Simulation summary

formula & space group & method & remark & ΔE_mix vs. P42/mnm TiO₂ and P42/mnm SiO₂ [meV per atom] \\
\hline
titanium orthosilicate (TiSiO₄) & I4₁md & HSE & doubtful: it includes the strain energy of another functional's geometry & 82.94 \\
O8 Si3 Ti1 & Immm & rigid-ion Morse (force field) & - & 42.79 \\